{"formula": "nantokite (ClCu)", "case": "(110) facet, 9.6 Å thick", "xc": "HSEsol", "remark": "doubtful: the cells may differ in a second way, such as a distortion that only some of them made, so their differences needn't come from the stated change", "calculated band gap Eg [eV]": 2.66, "expt.": "bulk ClCu (F-43m): band gap = 3.4 eV (direct)"}